Computed values

When a surface Ga atom (bonded to 5 O; 4.4 Å below the adsorbate-free surface's top heavy atom) beside intact adsorbed Si2Cl6 on amorphous InGaZnO4 with 6.9 OH groups/nm² (adsorbate coverage of 0.86 per nm²) is calculated with r2SCAN ΔSCF on r2SCAN+rVV10 geometries (remark: its lab check passed, but had no case like this; one small patch, and a learned potential made the glass; the surface is metastable, as it has a lower form; at best metastable, as a reacted form is lower; a bond of the surface opens), the binding energy offset of the gallium 2p3/2 photoemission peak from the substrate's own peak is -0.05 eV, the initial-state contribution to the Ga 2p3/2 core-level shift relative to the substrate peak is -0.18 eV and the final-state component of the Ga 2p3/2 CLS (referenced to the substrate line) is 0.13 eV.